Simulation summary

YLuS3 (R32) was studied in DFT-PBE, where its atomic volume equals 24.8 Å³ per atom.

Within HSE06@PBE, a sheet of CdBiO2Cl (P21/m) (1 layer) is found to have an electron affinity of 3.54 eV.